crystal  symmetry  system  theory  electron affinity [eV]
(110) Cs$_2$KIrF$_6$ surface  Fm$\bar{3}$m, cubic  12.8 Å thick  HSE06  1.46
Hf2PtS3Se3  -  sheet  HISS+SOC  4.50
LaAgAsF  -  (100) slab, thickness ≈ 8 Å, indices referred to the ordered cell  HSE06  3.54
ScPS4  -  sheet  PBEsol  4.62
LaH2Cl  R-3m  sheet, 1 layer  TASK  3.16
LiCrGe2O6  C2/c  (001) surface, 10.2 Å film  r²SCAN+rVV10  4.87
CsK2Br3  Immm  (010) surface, 13.7 Å film  r²SCAN+D4  1.03
(100) Rb$_2$NiS$_2$ surface  Immm, orthorhombic  10.3 Å thick  HSE06  1.48